First-principles data

Compound	System	Theory	Remark	Position of the slab's highest filled level on the vacuum scale following the reaction and release of any volatile product [eV]	Vacuum-aligned lowest empty level of the slab after reaction and purge of any gaseous product [eV]
H-terminated Si(110) (except at the reaction site)	reaction SiH2CH3* + H* → SiH2* + CH4(g) (elimination from an adsorbed fragment; the group's CH3 leaves with the other site's H) at two bonded surface atoms (Si-SiH2CH3 and Si-H), 1.25 nm² supercell	r2SCAN+rVV10	its k-points omit Γ, so the gap may be too wide; other bonds change too; the path's product lies well above the lowest	-4.73	-4.11